We ran r2SCAN+rVV10 on Mo(NtBu)2(NMe2)2 adsorbed on amorphous SiO2 with 4.1 OH per nm² (adsorbed without dissociation, 0.34/nm²) (remark: one small patch, and a learned potential made the glass; the surface is metastable, as it has a lower form; at best metastable, as a reacted form is lower in r2SCAN+rVV10) and found that its deformation energy of the surface is 0.19 eV, its deformation energy of the adsorbate is 0.18 eV, its interaction energy of the deformed adsorbate and surface is -1.73 eV and its nonlocal dispersion term of the adsorption energy is -0.60 eV. When SiMe3(NEt2) adsorbed on 4H-SiC(0001), with one OH on each top Si atom (adsorbed without dissociation, 1.02/nm²) is calculated with r2SCAN+rVV10 (remark: an idealized termination), the deformation energy of the surface is 0.02 eV, the deformation energy of the adsorbate is 0.02 eV, the interaction energy of the deformed adsorbate and surface is -0.64 eV and the nonlocal dispersion term of the adsorption energy is -0.47 eV. When CHF3 adsorbed on β-Si3N4(0001) carrying 6.0 F atoms and 6.0 NH groups per square nanometre (adsorbed without dissociation, 0.67/nm²) is calculated with r2SCAN+rVV10, the deformation energy of the surface is 0.01 eV, the deformation energy of the adsorbate is 0.00 eV, the interaction energy of the deformed adsorbate and surface is -0.36 eV, the nonlocal dispersion term of the adsorption energy is -0.19 eV, the zero-point energy change on adsorption is 0.03 eV and the highest harmonic wavenumber of the adsorbate is 3143 cm-1. We ran r2SCAN+rVV10 on the TiCl4/m-HfO2(-111) adsorption system, fluorinated surface with 18.3 fluorine atoms/nm² (adsorbed without dissociation, 0.76/nm²) (remark: partly dissociated, with a bond stretched by over 18%; the surface is metastable, as it has a lower form; a bond of the surface opens) and found that its deformation energy of the surface is 2.17 eV, its deformation energy of the adsorbate is 2.17 eV, its interaction energy of the deformed adsorbate and surface is -5.38 eV, its nonlocal dispersion term of the adsorption energy is -0.51 eV, its zero-point energy change on adsorption is 0.03 eV and its highest harmonic wavenumber of the adsorbate is 477 cm-1. We ran r2SCAN+rVV10 on clean TiN(100) with adsorbed WF6 (adsorbed without dissociation, 0.86/nm²) and found that its deformation energy of the surface is 0.98 eV, its deformation energy of the adsorbate is 4.91 eV, its interaction energy of the deformed adsorbate and surface is -9.55 eV and its nonlocal dispersion term of the adsorption energy is -0.54 eV. When MoF6 adsorbed on bare α-Al2O3(0001) (coverage 0.73 per nm², intact) is calculated with r2SCAN+rVV10 (remark: partly dissociated, with a bond stretched by over 18%; at best metastable, as a reacted form is lower in r2SCAN+rVV10; a bond of the surface opens), the deformation energy of the surface is 3.83 eV, the deformation energy of the adsorbate is 4.40 eV, the interaction energy of the deformed adsorbate and surface is -10.55 eV and the nonlocal dispersion term of the adsorption energy is -0.34 eV. When benzotriazole adsorbed on Ru(0001), with a quarter layer of O in hcp hollows (2×2) (adsorbed without dissociation, 0.99/nm²) is calculated with r2SCAN+rVV10, the deformation energy of the surface is 0.14 eV, the deformation energy of the adsorbate is 0.14 eV, the interaction energy of the deformed adsorbate and surface is -2.19 eV and the nonlocal dispersion term of the adsorption energy is -0.58 eV. We ran r2SCAN+rVV10 on SiMe3(OMe) adsorbed on bare Ge(100), with buckled dimers (p(2×2)) (adsorbed without dissociation, 0.78/nm²) and found that its deformation energy of the surface is 0.12 eV, its deformation energy of the adsorbate is 0.17 eV, its interaction energy of the deformed adsorbate and surface is -1.32 eV and its nonlocal dispersion term of the adsorption energy is -0.39 eV.